Computed values

## platinum chromium oxide PtCrO₂ (C2/m, #12), -1.5% strain applied along the [001] axis
PBE results
average DOS within approximately ±0.4 eV of the Fermi level: 0.174 states/eV per atom
max. atomic spin moment ms: 2.684 μB
energy difference ΔE with respect to the unstrained lattice: 3.050 meV per atom
uniaxial normal stress (compression negative): -5.593 GPa

## hafnium titanium vanadium silicide HfTi₂VSi₈ (Pm, #6)
r²SCAN results
average DOS within approximately ±0.4 eV of the Fermi level: 0.371 states/eV per atom

## WMo2ReSe8 (Pmm2), +2% biaxial strain in the (010) plane, other dimensions held
PBE+D3(BJ) results
average DOS within approximately ±0.4 eV of the Fermi level: 0.244 states/eV per atom
energy difference ΔE with respect to the unstrained lattice: 8.953 meV per atom
half-trace of the in-plane stress tensor (compression negative): 3.585 GPa

## Mo₂W₂Se₃Te₅ (Pm, #6), +1% strain applied along the [010] axis
r2SCAN+rVV10 results
average DOS within approximately ±0.4 eV of the Fermi level: 0.268 states/eV per atom
energy difference ΔE with respect to the unstrained lattice: 0.892 meV per atom
uniaxial normal stress (compression negative): 1.092 GPa

## tungsten molybdenum tantalum sulfide WMoTa₂S₈ (P3m1, #156)
PBE+D3(BJ) results
average DOS within approximately ±0.4 eV of the Fermi level: 0.316 states/eV per atom

## strontium zirconium ruthenium oxide Sr₂ZrRuO₆ (P4/mbm, #127), +2% strain applied along the [110] axis
LDA results
average DOS within approximately ±0.4 eV of the Fermi level: 0.374 states/eV per atom
energy difference ΔE with respect to the unstrained lattice: 3.229 meV per atom
uniaxial normal stress (compression negative): 4.280 GPa

## In3Al3N4As2 (P3m1), -0.75% biaxial strain in the (0001) plane
LAK results
average DOS within approximately ±0.4 eV of the Fermi level: 0.047 states/eV per atom

## potassium iron sulfide KFe₂S₆ (Fd3̄m, #227), external pressure of 4 GPa
PBE results
remark: not the ground state
average DOS within approximately ±0.4 eV of the Fermi level: 0.775 states/eV per atom
spin polarization ratio near the Fermi energy: -26.03 %
max. atomic spin moment ms: 1.459 μB

## Fe-Co-Pd compound Fe₂CoPd (P4mm, #99), in the unit cell of Fe₂CoNi
PBEsol results
average DOS within approximately ±0.4 eV of the Fermi level: 1.069 states/eV per atom
spin polarization ratio near the Fermi energy: -56.76 %
max. atomic spin moment ms: 2.866 μB

## NbW3Se8 (Imm2)
optB88-vdW results
remark: doubtful
average DOS within approximately ±0.4 eV of the Fermi level: 0.265 states/eV per atom

## ZrWS₂Te₂ (Pm, #6), +1.6% strain applied along the [010] axis
PBE+D3(BJ) results
average DOS within approximately ±0.4 eV of the Fermi level: 0.331 states/eV per atom
energy difference ΔE with respect to the unstrained lattice: 1.781 meV per atom
uniaxial normal stress (compression negative): 1.558 GPa

## RuNiAl2 (P4mm), +1.5% uniaxial strain along [001]
LDA results
average DOS within approximately ±0.4 eV of the Fermi level: 0.453 states/eV per atom
energy difference ΔE with respect to the unstrained lattice: 2.292 meV per atom
uniaxial normal stress (compression negative): 3.843 GPa

## AuCu3Sn4 (Pmma), +2% biaxial strain in the (001) plane
r²SCAN results
average DOS within approximately ±0.4 eV of the Fermi level: 0.333 states/eV per atom
energy difference ΔE with respect to the unstrained lattice: 6.066 meV per atom
half-trace of the in-plane stress tensor (compression negative): 2.546 GPa

## Sc-Sn compound Sc₅Sn₃ (P6₃/mcm, #193)
PBEsol results
average DOS within approximately ±0.4 eV of the Fermi level: 0.764 states/eV per atom

## ReSnS₃Se (P3m1, #156), (0001)-plane biaxial strain: +1.5%
PBE+D3(BJ) results
average DOS within approximately ±0.4 eV of the Fermi level: 0.392 states/eV per atom
energy difference ΔE with respect to the unstrained lattice: 5.598 meV per atom
half-trace of the in-plane stress tensor (compression negative): 2.942 GPa

## molybdenum silicide Mo₅Si₃ (P6₃/mcm, #193), -1% strain applied along the [0001] axis
r²SCAN results
average DOS within approximately ±0.4 eV of the Fermi level: 0.766 states/eV per atom
energy difference ΔE with respect to the unstrained lattice: 1.751 meV per atom
uniaxial normal stress (compression negative): -3.600 GPa

## Al₆NP₃Sb₂ (P3m1, #156), external pressure of 3 GPa
r²SCAN results
average DOS within approximately ±0.4 eV of the Fermi level: 0.086 states/eV per atom

## CoAgGa (P3m1), spins alternating (10-11) planes
PBE results
average DOS within approximately ±0.4 eV of the Fermi level: 0.942 states/eV per atom
max. atomic spin moment ms: 1.018 μB
relative energy (reference: run with ferromagnetic initial moments): 61.64 meV per Co atom

## scandium iron platinum phosphide ScFe₃Pt₃P₄ (Amm2, #38), ferromagnetic order
PBE results
average DOS within approximately ±0.4 eV of the Fermi level: 0.528 states/eV per atom
spin polarization ratio near the Fermi energy: -5.22 %
max. atomic spin moment ms: 0.804 μB

## Cu3Se2Te (P3m1), +1% biaxial strain in the (0001) plane
PBEsol results
average DOS within approximately ±0.4 eV of the Fermi level: 0.344 states/eV per atom
energy difference ΔE with respect to the unstrained lattice: 1.588 meV per atom
half-trace of the in-plane stress tensor (compression negative): 1.324 GPa

## Ti₄HfS₅Se₅ (P3m1, #156)
PBE results
average DOS within approximately ±0.4 eV of the Fermi level: 0.267 states/eV per atom

## indium arsenide In₆As (R3̄m, #166)
PBE results
average DOS within approximately ±0.4 eV of the Fermi level: 0.451 states/eV per atom

## Al₃B₅N₄As₄ (Cm, #8)
r²SCAN results
remark: doubtful: the average over energy may be far from the value at the Fermi level itself, and can even change the other way
average DOS within approximately ±0.4 eV of the Fermi level: 0.122 states/eV per atom

## Re₂Mo₂S₅Se₃ (Pm, #6), +1.6% strain applied along the [010] axis
LDA results
remark: doubtful
average DOS within approximately ±0.4 eV of the Fermi level: 0.456 states/eV per atom